[DFT (PBEsol)] Hf8AlGe3 in P422: ρ = 12.21 g/cm³, average distance from each atom to its closest neighbor = 2.743 Å, a = 6.589 Å, c-axis length = 5.239 Å, mean separation ⟨d⟩ between germanium and its 10 closest neighbors = 2.774 Å, mean separation ⟨d⟩ between aluminum and its 10 closest neighbors = 2.787 Å